Computed values

1. stibioclaudetite (SbAsO<sub>3</sub>) in P2<sub>1</sub>/c, No. 14: r²SCAN+D4 formation enthalpy -1.38 eV per atom
2. Sc2Hf3C4N in R-3m: r²SCAN formation enthalpy -1.15 eV per atom